Simulation summary

We ran SevenNet-0 (machine-learned potential) on tetragonal strontium scandium bismuth oxide Sr2ScBiO6 (P4/mmm) (remark: without LO-TO splitting) and found that its highest phonon wavenumber at q = 0 (without LO–TO splitting) is 642 cm⁻¹.
When rhombohedral tantalum disulfide (R-3m) is calculated with LDA, the formation energy is -1.21 eV per atom. Measurements on TaS2 (hexagonal) find a formation enthalpy of -354 kJ/mol (298 K).
When orthorhombic W2Mo intermetallic (Fmmm) is calculated with PET-MAD-S 1.6 (machine-learned potential), the V/N is 15.9 Å3/atom.
We ran rev-vdW-DF2 on monoclinic Sb2STe2 (Cm) (at 3 gigapascals) and found that its V/N is 27.6 Å3/atom.
When tetragonal barium indium tantalate (P4/mmm) is calculated with PET-OMat-S (machine-learned potential), the V/N is 14.9 Å3/atom.
We ran EAM (force field) on orthorhombic Fe6Co5Ni intermetallic (Cmmm) (under biaxial strain of +1% in the (001) plane, other dimensions fixed) and found that its elastic strain energy is 2.569 meV per atom and its mean in-plane stress (negative in compression) is 3.545 GPa.
When tetragonal gallium aluminum phosphide Ga2AlP3 (I-4m2) ((110) biaxial strain, ε = -1%) is calculated with HSE06@PBE, the computed smallest direct gap is 2.409 eV.
When an atomically thin sheet of TaSSe (biaxially strained in plane by +4%) is calculated with PBE (remark: doubtful), the electron work function is 5.79 eV.